compound & space group & system & functional & result & measured \\
\hline
Ti₇AlN₈ & No. 225 & - & r²SCAN+rVV10 & ρ_calc 5.29 g/cm³; energy above the convex hull of competing phases 69 meV atom⁻¹; cohesive energy of the solid 6.69 eV per atom; N(EF) 0.41 per eV per atom & - \\
rhombohedral Sn₂K₂O₃ & - & - & DFT-r2SCAN & ρ_calc 4.05 g/cm³; energy above the convex hull of competing phases 5 meV atom⁻¹; cohesive energy of the solid 3.98 eV per atom & density 3.98 g/cm³ (rhombohedral) \\
CuRu₄₇Co₁₆ & No. 8 & - & DFT-r2SCAN & ρ_calc 11.71 g/cm³; energy above the convex hull of competing phases 137 meV atom⁻¹; cohesive energy of the solid 5.73 eV per atom; N(EF) 0.95 per eV per atom & - \\
C₆O₃N₆ & No. 4 & - & r²SCAN+rVV10 & ρ_calc 1.81 g/cm³; energy above the convex hull of competing phases 736 meV atom⁻¹; cohesive energy of the solid 5.27 eV per atom & - \\
Hf2In4Ga & P4/mbm & - & DFT-r2SCAN & ρ_calc 9.46 g/cm³; energy above the convex hull of competing phases 13 meV atom⁻¹; cohesive energy of the solid 3.88 eV per atom; N(EF) 0.39 per eV per atom & - \\
Sn₅Te₆ & No. 166 & - & vdW-DF-cx & ρ_calc 6.56 g/cm³; energy above the convex hull of competing phases 12 meV atom⁻¹; N(EF) 0.53 per eV per atom & - \\
beta-VAg₃O₄ & - & - & DFT-r2SCAN & ρ_calc 6.00 g/cm³; energy above the convex hull of competing phases 37 meV atom⁻¹; cohesive energy of the solid 4.29 eV per atom & - \\
Ta₂UO₇ & No. 74 & - & r²SCAN+U & ρ_calc 8.28 g/cm³; energy above the convex hull of competing phases 36 meV atom⁻¹ & - \\
Pr₃Si₂S₈Br & No. 15 & - & r²SCAN+rVV10 & ρ_calc 4.10 g/cm³; energy above the convex hull of competing phases -26 meV atom⁻¹ & density 4.168 g/cm³ (single crystal, X-ray density) \\
YSr₂O₃ & No. 71 & - & DFT-r2SCAN & ρ_calc 5.49 g/cm³; energy above the convex hull of competing phases 146 meV atom⁻¹; cohesive energy of the solid 5.67 eV per atom; N(EF) 0.23 per eV per atom & - \\
GaY₈B₃₂ & No. 44 & without spin polarization & DFT-r2SCAN & ρ_calc 4.42 g/cm³; cohesive energy of the solid 6.25 eV per atom; N(EF) 0.13 per eV per atom & - \\
MgFe2O4 & Fd-3m & - & DFT-r2SCAN & ρ_calc 4.41 g/cm³; energy above the convex hull of competing phases 77 meV atom⁻¹; cohesive energy of the solid 5.20 eV per atom & density 4.52 g/cm³ (cubic) \\